Computed values

* Tm3Fe2Ge3 [Cmcm, No. 63]: r2SCAN B_0 97 GPa
* Y5AgTe4 [I4/m, No. 87]: r2SCAN+rVV10 B_0 64 GPa